Computed values

[LDA] TaNi (P4/nmm): density of states within about 0.2 eV of the Fermi level = 0.545 states/eV per atom, mean Fermi velocity = 4.372 10⁵ m/s
[r2SCAN+SOC] NbMo3 (P42/mmc): density of states within about 0.2 eV of the Fermi level = 0.681 states/eV per atom
[HISS] Pt2CdGa2 (P-3m1): density of states within about 0.2 eV of the Fermi level = 0.278 states/eV per atom
[HSE] Ti2WSi2 (P4/mbm): density of states within about 0.2 eV of the Fermi level = 0.281 states/eV per atom